[r2SCAN+rVV10] pseudobrookite-type Al₂TiO₅, Ni_Al, sublattice concentration 1/12 (remark: doubtful): calculated largest Eg near the Fermi energy = 1.375 eV
[PBEsol+SOC] SrLaCoH₆ [F4̄3m, #216], (110) face, 7.7 Å thick film: work function Φ = 2.85 eV
[r2SCAN+D3(BJ)] Hf₃TiS₅Se₃ [Cm, #8]: unit-cell parameter a = 12.55 Å, unit-cell edge length b = 7.247 Å, lattice parameter c = 5.975 Å
[HSE06] Pt₄Cu₃Sn [I4/mmm, #139], (100) face, 10.0 Å thick film (remark: doubtful): DOS near EF (about ±0.2 eV) = 0.347 states/eV per atom
[GGA-PBEsol] TiPt₃, (100) surface slab, about 8 Å thick, with nickel in place of the outermost platinum: work function Φ = 4.16 eV
[r²SCAN] HfMo₂Ga₂ [P4/mbm, #127], (100) face, 10.3 Å thick film: work function Φ = 4.30 eV
[HSE06] Ba₃Ca [P4/mmm, #123], (110) face, 13.5 Å thick film: calculated energy band gap = 0.00 eV
[HSE06] Rh2AgZn3 [Cmmm], (010) surface, 19.0 Å film: calculated energy band gap = 0.00 eV
[HISS] Sc₂ZnN [Cmcm, #63], (001) face, 8.8 Å thick film (remark: doubtful: it includes the strain energy of another functional's geometry): specific surface energy = 1.49 J/m2
[HSE06] VTiTaO6 [P42nm], neutral Ti-on-V antisite, 36-atom cell: total spin moment per cell = 7 μB
[HSE06] Sc₂ZrAlC [P4/mmm, #123]: DOS near EF (about ±0.4 eV) = 0.322 states/eV per atom
[r²SCAN] La₂Rh₃GaSi₄ [P4̄m2, #115]: DOS near EF (about ±0.4 eV) = 0.525 states/eV per atom
[SCAN+rVV10] Pd₆Au₅Zn [Immm, #71]: DOS near EF (about ±0.4 eV) = 0.716 states/eV per atom
[r2SCAN+SOC] WSi₅C₆ [P2, #3]: DOS near EF (about ±0.4 eV) = 0.372 states/eV per atom
[GGA-PBEsol] ScRhPtIn [I4̄m2, #119], (100) face, 8.5 Å thick film: DOS near EF (about ±0.2 eV) = 0.441 states/eV per atom
[BEEF-vdW] WPt [Amm2, #38], Va_W[0] (next to 8 Pt and 4 W), 36-atom simulation cell: DOS near EF (about ±0.4 eV) = 0.707 states/eV per atom
[HSE06] Sc5SiSe4, (100) film, about 9 Å thick ({310} on the underlying cubic axes), with S for the outermost Se (remark: doubtful): work function Φ = 2.85 eV
[r²SCAN] CaSnAs2O8 [C2/m], neutral O vacancy (site 3 of 3), 48-atom cell, from the pure elements: formation energy E_f = 3.19 eV
[HSE06] CaCuPtGe₂ [I4̄m2, #119], Pt_Ge[0], 25-atom simulation cell: DOS near EF (about ±0.4 eV) = 0.342 states/eV per atom
[HSE06] HfTi₄NbN₆ [P3m1, #156], Va_N[0] (site 5 of 6), 48-atom simulation cell: DOS near EF (about ±0.4 eV) = 0.326 states/eV per atom
[r²SCAN] IrPdSi2 [P21/m], (010) surface, 5.3 Å film: specific surface energy = 1.87 J/m2
[r2SCAN+D3(BJ)] TaMo₃S₆Se₂ [P6̄m2, #187], As_S (site 3 of 3), sublattice concentration 1/18: DOS near EF (about ±0.4 eV) = 0.292 states/eV per atom
[GGA-PBEsol] NbRh3 [Pm-3m], (111) surface, 4.4 Å film: work function Φ = 4.92 eV
[SevenNet-l3i5+D3(BJ) (machine-learned potential)] MgNa₂SiSe₄ [Fmm2, #42]: atomic volume = 26.9 Å3/atom